Computed values

We ran PET-OMat-S (machine-learned potential) on a (1 0 0)-oriented TaNiAl2 surface (I-4m2) (film thickness 3.8 Å) and found that its surface energy γ is 1.66 J/m².
We ran EAM (force field) on a (0 1 0)-oriented WMo surface (Imma) (film thickness 8.9 Å) and found that its surface energy γ is 2.37 J/m².
When the (11-20) surface of AgAl (R-3m) (7.3 Å film) is calculated with PBE (remark: doubtful: it includes the strain energy of another functional's geometry), the surface energy γ is 0.76 J/m².
When a (0 1 0)-oriented Na2LiRh3O6 surface (C2/m) (film thickness 9.4 Å) is calculated with r2SCAN+D3(BJ)-ATM, the surface energy γ is 2.20 J/m².
We ran PBEsol on a (10-10)-oriented CdMnTe2 surface (P-3m1) (film thickness 7.3 Å) (remark: not the ground state; doubtful: it includes the strain energy of another functional's geometry) and found that its surface energy γ is 0.42 J/m².
When a (11-20)-oriented NiHI surface (P6_3/mmc) (film thickness 11.1 Å) is calculated with PBEsol (remark: doubtful: it includes the strain energy of another functional's geometry), the surface energy γ is 0.39 J/m².
When a (11-20)-oriented Ti3NbN4 surface (R-3m) (film thickness 4.5 Å) is calculated with WC (remark: doubtful: it includes the strain energy of another functional's geometry), the surface energy γ is 3.05 J/m².
When a (1 0 0)-oriented NbPSe surface (Immm) (film thickness 8.6 Å) is calculated with r2SCAN, the surface energy γ is 1.24 J/m².